crystal  case  theory  energy of the HOMO with the atoms 0.35 Å apart [eV]  energy of the HOMO with the atoms 0.4 Å apart [eV]  energy of the HOMO with the atoms 0.45 Å apart [eV]  energy of the HOMO with the atoms 0.5 Å apart [eV]  energy of the HOMO with the atoms 0.6 Å apart [eV]  energy of the HOMO with the atoms 0.7 Å apart [eV]
isolated neutral Co–Bi diatomic system  lowest-lying electronic state obtained  scalar-relativistic r2SCAN  -3.70  -4.32  -4.23  -4.07  -4.72  -5.73